Calculated properties

## AlCl2I on the mixed aluminum/iridium-terminated IrAl (110) surface
rev-vdW-DF2 results
minimum adsorbate–surface Al–Ir distance: 2.40 angstrom
shortest bond between an Al atom of the adsorbate and an Al atom of the surface: 3.05 angstrom
minimum adsorbate–surface Cl–Ir distance: 2.57 angstrom
minimum adsorbate–surface I–Ir distance: 2.77 angstrom
minimum adsorbate–surface I–Al distance: 3.08 angstrom
max. Al-Cl bond length (adsorbate): 2.29 angstrom